Simulation summary

Zinc substituting for gallium adjacent to a nitrogen-site vacancy in wurtzite gallium mononitride (M_tot = 1 μ_B at q = +1, M_tot = 0 μ_B at q = 0) was studied in HSE06 (remark: one charge is never the lowest (negative U); such energies were too low in their lab check), where its vertical luminescence energy for conduction-band electron capture, initial defect charge +1 equals 1.40 eV, its vertical photoionization energy for electron emission from charge state 0 equals 3.20 eV and its vertical optical transition energy for hole ionization at q = +1 equals 1.81 eV.
Tin substituting for silicon adjacent to interstitial hydrogen in alpha-quartz silicon(IV) oxide (P3_221) (M_tot = 0 μ_B at q = +1, M_tot = 1 μ_B at q = 0) was studied in HISS (remark: such values missed their lab check), where its vertical luminescence energy for conduction-band electron capture, initial defect charge +1 equals 1.74 eV, its vertical photoionization energy for electron emission from charge state 0 equals 6.24 eV, its vertical photoluminescence energy for hole capture at charge 0 equals 2.74 eV and its vertical optical transition energy for hole ionization at q = +1 equals 7.23 eV.
Within HISS, S on O's site in HfZrO4 (Pc) (on the O site with 2 Hf + 1 Zr neighbours at a mean 2.11 Å, net spin 0 μB at charge +2 and 1 μB at charge +1, in a metastable form at charge +1) (remark: a lower electronic state was found; one charge is never the lowest (negative U); such values missed their lab check) is found to have a vertical luminescence energy for conduction-band electron capture, initial defect charge +2 of 0.44 eV.
Tungsten substituting for hafnium adjacent to interstitial hydrogen in baddeleyite-type hafnium(IV) oxide (total magnetic moment 2 μB for q = +1 and 1 μB for q = 0, metastable configuration at q = +1) was studied in HSE06 (remark: a lower electronic state was found; the host also self-traps holes; such energies were too low in their lab check), where its vertical photoluminescence energy for hole capture at charge 0 equals 0.52 eV.